Q: What does r2SCAN meta-GGA give for BiIn5Mg4 [Pmmm, #47]?
A: The electron occupation of the 6p subshell per bismuth atom is 3.0 and the occupied Bi 6p band center relative to the Fermi level is -3.24 eV.

Q: What does r2SCAN meta-GGA give for In7Pt2Ca [I4/mmm, #139]?
A: The mean Bader basin volume V_Bader of Ca is 14.1 Å^3, the mean Bader basin volume V_Bader of Pt is 25.8 Å^3 and the mean Bader basin volume V_Bader of In is 23.7 Å^3.

Q: What does r2SCAN+rVV10 shifted to the HSE06 gap give for Pd2AgF11 [Ibam, #72]?
A: The zero-frequency electronic refractive index is 2.79, the ε_inf is 7.76, the long-wavelength Δn is 1.068, the Δn(589 nm) is 1.659, the energy at which direct absorption first reaches 1 per micrometre is 0.99 eV and the calculated optical absorption onset relative to E_g is 0.01 eV.

Q: What does r2SCAN+U give for Co3Cd2O8 [P-1, #2]?
A: The average volume per atom is 10.8 Å³ per atom.

Task: estimate the r2SCAN meta-GGA result for Al2Ni9Zr [P4/mmm, #123].
Answer: electron occupation of the 4d subshell per zirconium atom 3.3, occupied Zr 4d band center relative to the Fermi level -3.13 eV, electron occupation of the 3d subshell per nickel atom 8.9, occupied Ni 3d band center relative to the Fermi level -2.01 eV, electron occupation of the 3p subshell per aluminum atom 2.4 and occupied Al 3p band center relative to the Fermi level -4.29 eV

Q: What does r2SCAN meta-GGA give for Y4RuRh [I41/amd]?
A: The shortest Y–Ru bond length is 2.92 Å and the shortest Y–Rh bond length is 2.94 Å.

Task: estimate the r2SCAN meta-GGA result for the 193Ir Mössbauer effect in PtIrTi2 [P4/mmm, #123].
Answer: Ir isomer shift δ (vs. Ir metal) 1.14 mm/s

Q: What does r2SCAN meta-GGA give for HfTiIr2Cu2Ga2 [P-4m2]?
A: The G-modulus is 36.2 GPa, the E is 102 GPa, the Poisson's ratio σ is 0.41, the ρ is 12.5 g cm⁻³, the bulk modulus (K) is 190 GPa and the universal anisotropic index is 4.4.

Task: estimate the r2SCAN meta-GGA result for ScRh2 [Fd-3m].
Answer: 3d-projected local density of states at the Fermi level per eV per scandium atom 0.49 and 4d-projected local density of states at the Fermi level per eV per rhodium atom 0.51

Task: estimate the HSE06 hybrid DFT result for Li2GeVO5 [P4/nmm, #129].
Answer: calculated band gap 3.74 eV

Task: estimate the r2SCAN meta-GGA result for K3ScU2O9 [P-3m1].
Answer: electron occupation of the 3p subshell per potassium atom 6.0, VBM-referenced center of mass of the occupied K 3p partial DOS -11.66 eV, electron occupation of the 3d subshell per scandium atom 1.1, VBM-referenced center of mass of the occupied Sc 3d partial DOS -2.33 eV, electron occupation of the 6d subshell per uranium atom 1.8 and VBM-referenced center of mass of the occupied U 6d partial DOS -3.10 eV

Q: What does r2SCAN meta-GGA give for RhSr2Si [Amm2, #38]?
A: The plasma frequency ω_p is 3.53 eV, the rms Fermi velocity ⟨v_F²⟩^(1/2) is 5.49 ×10⁵ m/s, the product of electrical resistivity ρ and carrier mean free path λ is 23.7 ×10⁻¹⁶ Ω m², the minimum plasma frequency is 1.45 eV, the maximum plasma frequency is 5.71 eV and the product of bulk resistivity and mean free path (ρ_0λ) along the optimal axis is 9.90 ×10⁻¹⁶ Ω m².

Task: estimate the r2SCAN+U+rVV10 result for Co2NpCl8 [C2/c].
Answer: magnetic moment 0.27 Bohr magnetons per atom

Task: estimate the r2SCAN meta-GGA result for Mo5VNb4 [P4/mmm, #123].
Answer: small-sphere absorption in water over the 400–700 nm range 11 μm²/μm³ and small-sphere absorption in water over the 700–1350 nm range 3.8 μm²/μm³

Q: What does r2SCAN+rVV10 give for C2H7O2N3 [P-1]?
A: The heat of formation is -0.24 eV per atom.

Q: What does r2SCAN+rVV10 give for BiSr3N [P63/mmc, #194]?
A: The basal-plane hole effective mass is 0.55 m0 and the hole effective mass along the c axis is 0.11 m0.

Task: estimate the r2SCAN meta-GGA result for Cu4MnHf [F-43m, #216].
Answer: density of electronic states at ε_F 0.64 per eV per atom

Q: What does r2SCAN meta-GGA give for Ga4Cu3IrLa2 [P-4m2, #115]?
A: The average volume per atom is 18.4 Å³ per atom.

Task: estimate the r2SCAN+U+rVV10 result for W6NaCCl18 [P1, #1].
Answer: net spin moment with SOC 2.94 μB per formula unit

Q: What does r2SCAN+rVV10 give for Y4CBi2 [I4/mmm, #139]?
A: The L* value is 63, the CIELAB red-green coordinate a* is -2, the b* coordinate in CIELAB colour space is -9 and the CIELAB chroma is 10.

Q: What does r2SCAN meta-GGA give for Ca2SrGeN [P4/mmm, #123]?
A: The size of the Ca NMR quadrupolar coupling C_Q is 9.98 MHz, the Ca NQR frequency ν_NQR (highest line) is 2.14 MHz, the EFG tensor eigenvalue V_zz for Ge is -3.96 ×10²¹ V/m², the η of the EFG at Ge is 0.00, the size of the Ge NMR quadrupolar coupling C_Q is 18.8 MHz and the Ge NQR frequency ν_NQR (highest line) is 3.13 MHz.

Task: estimate the r2SCAN meta-GGA result for post-perovskite calcium iridate.
Answer: 3d-projected local density of states at the Fermi level per eV per calcium atom 0.013, 5d-projected local density of states at the Fermi level per eV per iridium atom 0.70 and 2p-projected local density of states at the Fermi level per eV per oxygen atom 0.15

Task: estimate the r2SCAN meta-GGA result for Al3Ir2NiTiZr2 [Amm2, #38].
Answer: density of electronic states at ε_F 0.31 per eV per atom

Task: estimate the r2SCAN meta-GGA result for EuLi2GeSe4 [I-42m, #121].
Answer: Pugh ratio (K/G) 1.77, longitudinal sound velocity 3.70 km/s, S-wave velocity V_S 2.10 km/s, average speed of sound 2.34 km/s, Debye characteristic temperature 242 K and κ_L,min 0.53 W/(m K)

Q: What does r2SCAN+rVV10 give for the 121Sb Mössbauer spectrum of RbSr2SbCl8 [P2/m]?
A: The antimony isomer shift referenced to InSb is -10.79 mm/s, the eQV_zz(Sb) is -2.64 mm/s, the EFG tensor eigenvalue V_zz for Sb is 6.01 ×10²¹ V/m² and the η of the EFG at Sb is 0.14.

Q: What does r2SCAN meta-GGA give for ordered Mg1.5Zn4.5Al [Immm, #71]?
A: The average volume per atom is 16.5 Å³ per atom.

Q: What does r2SCAN meta-GGA give for Pd4Sr3Ge4 [I-43m, #217]?
A: The shortest Pd–Ge bond length is 2.41 Å and the shortest Sr–Ge bond length is 3.21 Å.

Q: What does r2SCAN meta-GGA give for Pt4Ni3Nb2 [C2/m, #12]?
A: The density of states at the Fermi level with spin-orbit coupling is 0.62 per eV per atom and the cohesive energy with SOC is 5.74 eV per atom.

Q: What does r2SCAN+rVV10 give for Bi2GaSr [P4/nmm, #129]?
A: The size of the Ga NMR quadrupolar coupling C_Q is 12.8 MHz and the Ga NQR frequency ν_NQR (highest line) is 6.41 MHz.

Task: estimate the r2SCAN+rVV10 result for SnAlAg2Se4 [I-4, #82].
Answer: mean Bader basin volume V_Bader of Ag 23.8 Å^3, mean Bader basin volume V_Bader of Al 6.5 Å^3, mean Bader basin volume V_Bader of Sn 25.8 Å^3 and mean Bader basin volume V_Bader of Se 33.8 Å^3

Q: What does r2SCAN+rVV10 give for CsAcMnS4 [P21/m]?
A: The mean Bader basin volume V_Bader of Cs is 38.4 Å^3, the mean Bader basin volume V_Bader of Mn is 11.1 Å^3, the mean Bader basin volume V_Bader of Ac is 24.1 Å^3 and the mean Bader basin volume V_Bader of S is 32.3 Å^3.

Task: estimate the r2SCAN meta-GGA result for Al3ZnCo2 [P4/mmm, #123].
Answer: mean Bader basin volume V_Bader of Co 19.1 Å^3, mean Bader basin volume V_Bader of Zn 17.3 Å^3 and mean Bader basin volume V_Bader of Al 6.5 Å^3